Computed values

Crystal  Case  Theory  Remark  Binding energy Eb of the yttrium 3d5/2 level with respect to the vacuum level on a scale anchored to one measured peak [eV]
fluorinated bixbyite Y2O3(111), with 9.3 F per nm²  surface Y atom (bonded to 4 O and 3 F; 1.3 Å below the surface's top heavy atom; one of 8 alike)  r²SCAN ΔSCF on r²SCAN+rVV10 geometries  its lab check passed, but had no case like this; one of several forms of this termination; its calibration, in a metal, may not carry over; less sure for a transition metal in a compound  161.88